DFT results

PBEsol at r²SCAN's lattice predicts that a niobium–silicon defect pair (Nb(Zr)–Si(Zr)) in monoclinic ZrO2 (charge -1, C1 symmetry, local vibrational mode: the highest of 2, mainly a stretch of O-Si) (remark: its lab check passed, but had no case like this) has a harmonic wavenumber of 897 cm-1.

r²SCAN gives a Ga atom (bonded to 4 O; to 5 O without the defect; 2.08 Å from the defect) at an O vacancy holding one H (charge -1; as H on metal; the missing O was bonded to 3 Ga; nearest metals Ga at 1.6 Å, In at 1.8 Å, Ga at 2.1 Å, Ga at 3.1 Å and Ga at 3.4 Å) in amorphous In-Ga-O with In:Ga = 1:5 (remark: not checked against measurements; a learned potential made the glass; metals trap two of the electrons, and in HSE06 such forms are almost never as stable as charge +1; without the cell's charged background, about 0.2 eV higher per unit of positive charge; with the core hole its sign may differ) an initial-state Ga 1s binding-energy shift (relative to its element's mean in the defect-free film) of 0.64 eV and an initial-state Ga 1s binding-energy shift (relative to the same atom without the defect) of 0.16 eV.

DD-r²SCAN predicts that a missing hafnium atom in ferroelectric orthorhombic HfO2 (overall spin moment 0 μB when the defect charge is -2, 1 μB when it is -3, metastable arrangement when it is -3) (remark: a lower electronic state was found; one charge is never the lowest (negative U); such values missed their lab check) has a relaxation energy (charge -2, from the geometry of charge -3) of 2.89 eV.

r²SCAN+rVV10 predicts that tellurium-doped ZrO2, monoclinic P21/c polymorph, 3.12% cation-site doping (0 GPa, Zr31TeO64 quasirandom supercell, single configuration) has a monoclinic angle of 99.1 degrees and a volume per cation site of 35.26 Å³.

DD-RSH-CAM gives palladium on the tin site in cassiterite (SnO2) (remark: less sure for a partly filled d or f shell; the host's gap may be too wide) a transition level above valence band (+1/0) of 1.45 eV, a transition level below conduction band (+1/0) of 2.69 eV, a transition level above valence band (0/-1) of 3.41 eV, a transition level below conduction band (0/-1) of 0.74 eV, a transition level above valence band (-1/-2) of 3.78 eV and a transition level below conduction band (-1/-2) of 0.36 eV.

HSE06 on r²SCAN geometries gives an O atom (bonded to 1 In, 1 Ga and 1 Zn; 3.04 Å from the defect) at an O vacancy holding one H (charge -1; as H on metal; the missing O was bonded to 2 In, 1 Ga and 1 Zn; nearest metals In at 1.6 Å, In at 2.0 Å, Zn at 2.2 Å, Ga at 3.3 Å and Ga at 3.4 Å) in InGaZnO4 in the amorphous state (remark: such values missed their lab check; a learned potential made the glass; metals trap two of the electrons, and in HSE06 such forms are almost never as stable as charge +1) a quadrupole coupling C_Q of ¹⁷O of 4.31 MHz.

rev-vdW-DF2//r²SCAN+rVV10 gives BuOH adsorbed on 4H-SiC(0001), with one OH on each top Si atom (coverage 1.02 × 10¹⁴ cm⁻², molecular state) (remark: not checked against measurements; an idealized termination) an adsorption energy (negative if bound) of -0.62 eV.

HSE06 + Boltzmann transport with a constant mean free path gives Ni2GeP [Pbcm] (structure relaxed with r2SCAN, axes chosen so that a > b > c) (remark: the same calculation in r2SCAN missed its lab check) an apparent carrier density from the size of the mean Hall coefficient at 295 K of 15.6 ×10²² cm⁻³ and a Hall mobility at 295 K per nm of mean free path of 0.376 cm²/(V s).

GGA-PBEsol gives NbAu2 [P6/mmm] (r2SCAN structure) (remark: the lattice has imaginary phonons at 295 K in one or more functionals) a product ρλ of resistivity and mean free path (constant mean free path, along a) of 29.6 ×10⁻¹⁶ Ω m², a product ρλ of resistivity and mean free path (constant mean free path, along c) of 9.17 ×10⁻¹⁶ Ω m² and a product ρλ of resistivity and mean free path (constant mean free path, from the conductivity's mean over directions) of 17.0 ×10⁻¹⁶ Ω m².

PBE0-D3(BJ)//ωB97X-D3(BJ) gives the gas-phase reaction MoH2Cp2 + SiH3OH → MoH(OSiH3)Cp2 + H2 (second reactant: a molecular model of a lone silanol, in its smallest model; surface modeled: silica) (remark: not checked against measurements) an activation enthalpy at 298 K (from separated reactants, singlet path) of 179.5 kJ/mol.

r²SCAN ΔSCF gives an O atom (of a hydroxyl; neighbours Zn at 1.98 Å (which has 4 O), Zn at 2.05 Å (4 O), Zn at 2.06 Å (4 O); H at 0.989 Å; 0.99 Å from the defect) at interstitial H (charge +1; as a hydroxyl; nearest metals Zn at 2.3 Å, Zn at 2.4 Å, Zn at 2.8 Å, In at 2.9 Å and Zn at 2.9 Å) in amorphous phase of In-Ga-Zn-O with 4:2:3 cation stoichiometry (remark: a learned potential made the glass; without the cell's charged background, about 0.2 eV higher per unit of positive charge) a core-level O 1s binding-energy shift (relative to its element's mean in the defect-free film) of 1.40 eV.

RPBE predicts that Si substituting for Cu at the (211) twin boundary in θ-CuAl2 (1.36 solute atoms per nm²) (remark: not checked against measurements; may include another fault beside the boundary) has a segregation energy from the same sort of site in bulk CuAl2 (negative if bound) (most stable site) of -0.13 eV.

RPBE//rev-vdW-DF2 gives CH3C(CH3)NH* on Rh(111) (remark: the same calculation in rev-vdW-DF2 missed its lab check) an adsorption energy (negative if bound) of -0.24 eV and a formation energy (against CH4(g), NH3(g) and H2(g)) of 3.24 eV.

RPBE predicts that substitutional zinc in Ta [Im-3m] (remark: the same calculation in PBEsol missed its lab check) has a relaxation volume of -2.9 Å³, a slope of the formation energy with tensile biaxial strain in the (110) plane of 33 meV/% and a slope of the formation energy with tensile strain under uniaxial stress along [100] of 8 meV/%.

HSE06 (relaxed in HSE06) + transition-state theory with r²SCAN prefactors gives a-Ga-Zn-O (Ga:Zn = 1:2) containing an H_i defect (number of atoms: 156, sample index: 3) (remark: a learned potential made the glass; the activation energy is too high, to judge by measurements) an activation energy of the defect's diffusivity (charge +1, 100 to 400 °C) of 1.36 eV and a log10 of the diffusivity's Arrhenius prefactor in cm²/s (charge +1, 100 to 400 °C) of -0.4.

ωB97M-V//ωB97X-D3(BJ) gives TaCl(OH)⁺ → Cl⁺ + Ta(OH) in the gas phase (remark: not checked against measurements) a dissociation energy at 0 K of 10.81 eV.

B2GP-PLYP-D3(BJ)//ωB97X-D3(BJ) predicts that the gas-phase dissociative electron attachment e⁻ + TiF2(OH)2 → TiF(OH)2 + F⁻ (remark: not checked against measurements) has a thermochemical threshold energy at 0 K of 2.39 eV.

r²SCAN+rVV10 predicts that methoxo(methyl)bis(methylcyclopentadienyl)hafnium adsorbed on a full inhibitor layer of aniline (bound by aniline → C6H6N* + ½ H2; 5.4 per nm²) on bare (111) face of copper (1.48 nm² surface unit cell) (remark: not checked against measurements) has a molecular adsorption energy (negative if bound) of -0.61 eV.

GGA-PBEsol predicts that the Σ17 (410)[001] symmetric tilt grain boundary in fluorite NiSi2 (remark: not checked against measurements; a lower structure may exist) has a work of separation of 2.12 J/m².

LAK gives Nb5Te4 [I4/m] (r2SCAN structure) a ballistic conductance per area (across the (001) plane) of 0.407 ×10¹⁵ S/m², a ballistic conductance per area (across the (100) plane) of 0.277 ×10¹⁵ S/m², a ballistic conductance per area (across the (110) plane) of 0.279 ×10¹⁵ S/m², a ballistic conductance per area (across the (101) plane) of 0.392 ×10¹⁵ S/m² and a ballistic conductance per area (across the (111) plane) of 0.380 ×10¹⁵ S/m².

HSE06 on r²SCAN geometries gives an ordered alloy with Mg on 1 of 8 Ga sites in GaAs [F-43m] (neutral Ga7MgAs8 cell of symmetry F-43m, in shear on (111) along [11-2], other stresses relaxed) (remark: not checked against measurements; a rough estimate, from a coarse k-mesh; earlier instabilities weren't tested) an ideal shear strength (estimated at r2SCAN's peak strain) of 5.26 GPa.

r²SCAN on r²SCAN+rVV10 geometries predicts that an Al atom (in CH3Al; bonded to C, and to 3 Ru of the surface) of reacted AlHMe2 (split into CH4Al (on Ru) and CH3 (on Ru)) on adsorbate-free Ru (0001) facet (adsorbate coverage of 0.99 per nm²) (remark: other products may be lower) has a Bader charge of Al (ground state) of 1.94 e, a Bader charge of Al (with the core hole, counting its charge) of 1.03 e and an adsorbate's gain of Bader electrons with the core hole (which overstates the charge transfer) of 1.75.

PBE0-D3(BJ) predicts that gaseous Al(CH3O)Cl2 has a dipole moment of 1.70 D, a HOMO energy of -8.69 eV, a computed HOMO-LUMO gap of 7.55 eV, a zero-point energy of 119.7 kJ/mol and a standard entropy at 298 K of 363 J/(mol K).

ωB97M-V//ωB97X-D3(BJ) predicts that the gas-phase ion-pair formation e⁻ + Ru(Me-amd)2(CO) → Ru(Me-amd)(CO)⁺ + Me-amd⁻ + e⁻ (Me-amd: N,N'-dimethylacetamidinato) (remark: not checked against measurements) has a thermochemical threshold energy at 0 K of 8.30 eV.

r²SCAN+rVV10 + SOC predicts that Cr_ad on free-standing ML h-BN (remark: the electrons may not be bound; the conduction band edge is a weakly bound state; such values missed their lab check) has a transition level below conduction band (0/-1) of -0.05 eV.

GGA-PBEsol predicts that TiN (titanium nitride) [Fm-3m] (relaxed [111] tensile loading at a fixed hydrostatic pressure of 8 GPa, with the pressurized crystal as the stress and strain reference) has a true tensile stress (at 15% tensile strain) of 62.4 GPa and a true tensile stress (at 17.5% tensile strain) of 71.2 GPa.

ωB97M-V//r²SCAN+rVV10 predicts that the reaction N-H* + ZrCp(NMe2)3 → N-Zr(NMe2)3* + CpH (ZrCp(NMe2)3 = (cyclopentadienyl)tris(dimethylamido)zirconium) on a-Si3N4 with 4.3 NH2/nm² and 4.3 NH/nm² (1.16 nm² surface unit cell) (remark: r2SCAN+rVV10 missed its lab check on barriers; its edge-sharing tetrahedra may be unusually reactive; one patch of a glass that a learned potential made; the slab has a lower form) has an activation barrier (from the adsorbed state) of 1.76 eV and a transition-state energy (relative to the separated reactants) of 0.54 eV.

B2GP-PLYP-D3(BJ)//ωB97X-D3(BJ) gives the gas-phase dissociative ionization e⁻ + ZrCl(OMe)2 → Zr(OMe)2⁺ + Cl + 2 e⁻ (remark: not checked against measurements) a thermochemical threshold energy at 0 K of 11.18 eV.

HSE gives a magnesium–vacancy defect pair (Mg(Zn)–V(Zn)) in zincite (ZnO) (charge 0, spin 1, about C1 symmetry, nucleus: Mg with 4 O at 1.89 to 1.98 Å, part of the defect, 3.33 Å from the atom with the most spin) (remark: the isotropic part lacks core polarization) a principal ²⁵Mg hyperfine value (smallest in size) of 0.02 MHz, a principal ²⁵Mg hyperfine value (middle in size) of 0.15 MHz and a principal ²⁵Mg hyperfine value (largest in size) of 0.20 MHz.

HSE06 on r²SCAN geometries gives an O atom (of a hydroxyl; neighbours In at 2.14 Å (which has 6 O), In at 2.15 Å (5 O); H at 0.963 Å; 0.96 Å from the defect) at interstitial H (charge -1; as a hydroxyl; nearest metals In at 2.6 Å, In at 2.6 Å, In at 2.8 Å, Zn at 3.1 Å and In at 3.2 Å) in amorphous phase of In-Ga-Zn-O with 2:2:1 cation stoichiometry (remark: such values missed their lab check; a learned potential made the glass; metals trap two of the electrons, and in HSE06 such forms are almost never as stable as charge +1; includes a lasting rearrangement of the glass) a quadrupole coupling C_Q of ¹⁷O of -7.22 MHz and a field-gradient asymmetry η of 0.55.

scalar-relativistic r²SCAN predicts that a free pair of neutral boron and sodium atoms (lowest electronic state found, unrestricted calculation) has a net number of unpaired spins (0.05 Å apart) of 2, a net number of unpaired spins (0.07 Å apart) of 2, a net number of unpaired spins (0.1 Å apart) of 2, a net number of unpaired spins (0.125 Å apart) of 2, a net number of unpaired spins (0.15 Å apart) of 2 and a net number of unpaired spins (0.2 Å apart) of 2.

r²SCAN-D4//ωB97X-D3(BJ) gives gaseous MoCp2Cl (name: chlorobis(cyclopentadienyl)molybdenum) (remark: not checked against measurements) a vertical ionization energy of 6.23 eV, a vertical electron affinity of 0.62 eV, an adiabatic electron affinity of 1.04 eV and an anion vertical detachment energy of 1.30 eV.